First-principles data

gaseous ScH(OMe)2⁺, doublet, cation of: hydridodimethoxoscandium
functional: ωB97X-D3(BJ)
stockholder (Hirshfeld) charge on Sc: 1.07 e
Hirshfeld charge on the terminal H atom bonded to the central Sc: 0.17 e
Hirshfeld charge on each methoxy ligand: -0.12 e
spin population (Hirshfeld) of the scandium atom: 0.18
Hirshfeld spin population on the terminal H atom bonded to the central Sc: 0.82
sum of Hirshfeld atomic spin populations within each methoxy group: 0

gaseous ScCl2(OiPr), name: dichloro(isopropoxo)scandium
functional: ωB97X-D3(BJ)
stockholder (Hirshfeld) charge on Sc: 0.72 e
q_Hirshfeld per Cl atom: -0.28 e
Hirshfeld (stockholder) charge of the isopropoxy moiety: -0.16 e

gaseous ScCl3(OH2)⁺, doublet, cation of: aquatrichloroscandium
functional: ωB97X-D3(BJ)
stockholder (Hirshfeld) charge on Sc: 0.70 e
minimum Hirshfeld charge on a single Cl atom: -0.14 e
most positive Hirshfeld charge on a single Cl atom: 0.04 e
Hirshfeld charge on the aqua ligand: 0.35 e
spin population (Hirshfeld) of the scandium atom: 0.00
minimum Hirshfeld atomic spin population ρs(Cl): 0.00

gaseous ScBr3⁻, doublet, anion of: scandium tribromide
functional: ωB97X-D3(BJ)
stockholder (Hirshfeld) charge on Sc: 0.15 e
q_Hirshfeld per Br atom: -0.38 e
spin population (Hirshfeld) of the scandium atom: 0.95
per-atom Br Hirshfeld spin population: 0.02

gaseous ScI2(OH), name: hydroxodiiodoscandium
functional: ωB97X-D3(BJ)
stockholder (Hirshfeld) charge on Sc: 0.61 e
q_Hirshfeld per I atom: -0.20 e
net Hirshfeld charge of the hydroxide ligand: -0.21 e

gaseous ScCl3(NHMe2)⁺, doublet, in loosely held pieces, cation of: trichloro(dimethylamine)scandium
functional: ωB97X-D3(BJ)
stockholder (Hirshfeld) charge on Sc: 0.74 e
minimum Hirshfeld charge on a single Cl atom: -0.22 e
most positive Hirshfeld charge on a single Cl atom: -0.17 e
spin population (Hirshfeld) of the scandium atom: 0.00
minimum Hirshfeld atomic spin population ρs(Cl): 0.00
highest Cl Hirshfeld spin population: 0.01

gaseous Sc(NH2)⁺, doublet, cation of: amidoscandium
functional: ωB97X-D3(BJ)
stockholder (Hirshfeld) charge on Sc: 1.12 e
Hirshfeld fragment charge of the amide (NH2) ligand: -0.12 e
spin population (Hirshfeld) of the scandium atom: 1.00
Hirshfeld-integrated spin density on the amide (NH2) ligand: 0.00

gaseous ScCl3⁺, doublet, cation of: scandium trichloride
functional: ωB97X-D3(BJ)
stockholder (Hirshfeld) charge on Sc: 0.93 e
minimum Hirshfeld charge on a single Cl atom: -0.09 e
most positive Hirshfeld charge on a single Cl atom: 0.08 e
spin population (Hirshfeld) of the scandium atom: 0.00
minimum Hirshfeld atomic spin population ρs(Cl): 0.00
highest Cl Hirshfeld spin population: 0.50

gaseous ScCl2(OiPr)⁻, doublet, anion of: dichloro(isopropoxo)scandium
functional: ωB97X-D3(BJ)
stockholder (Hirshfeld) charge on Sc: 0.22 e
q_Hirshfeld per Cl atom: -0.42 e
Hirshfeld (stockholder) charge of the isopropoxy moiety: -0.39 e
spin population (Hirshfeld) of the scandium atom: 0.93
per-atom Cl Hirshfeld spin population: 0.02
Hirshfeld fragment spin of the propan-2-olato ligand: 0.03

gaseous ScH2(NH2), name: amidodihydridoscandium
functional: ωB97X-D3(BJ)
stockholder (Hirshfeld) charge on Sc: 0.70 e
partial charge (Hirshfeld) per terminal H on the central Sc: -0.25 e
Hirshfeld fragment charge of the amide (NH2) ligand: -0.21 e

gaseous ScHCl2⁻, doublet, anion of: dichlorohydridoscandium
functional: ωB97X-D3(BJ)
stockholder (Hirshfeld) charge on Sc: 0.11 e
stockholder (Hirshfeld) charge on H: -0.29 e
q_Hirshfeld per Cl atom: -0.41 e
spin population (Hirshfeld) of the scandium atom: 0.96
spin population (Hirshfeld) of the hydrogen atom: 0.01
per-atom Cl Hirshfeld spin population: 0.02

gaseous ScCl3, name: scandium trichloride
functional: ωB97X-D3(BJ)
stockholder (Hirshfeld) charge on Sc: 0.70 e
q_Hirshfeld per Cl atom: -0.23 e